First-principles data

[r2SCAN meta-GGA] Hf₃TaC₂N₂ (P4/mmm, no. 123): ρ = 13.64 g/cc, mean nearest-neighbor separation = 2.258 Å, cell length a = 3.204 Å, lattice parameter c = 9.107 Å, average distance from the Ta site to its 6 nearest neighbors = 2.264 Å
[DFT-LDA] K₂CaCd₂Te₄ (C2/m, no. 12): volume per atom = 31.9 Å^3/atom
[PET-OMAD-S (machine-learned potential)] MgCd₂Te₃ (P3m1, no. 156): volume per atom = 33.9 Å^3/atom
[HSE06 hybrid DFT] Sb3Se2 (R-3m), -3.6% biaxial strain in the (0001) plane, other dimensions held: calculated VBM–CBM gap = 0.00 eV